Simulation summary

1. MgZnHfO4 (Cm): r2SCAN+D3(BJ)-ATM low-frequency dielectric constant 15.9
2. ZrRuIrAl (F-43m): PET-OMat-S (machine-learned potential) (remark: without LO-TO splitting) highest Γ-point phonon frequency 272 cm^-1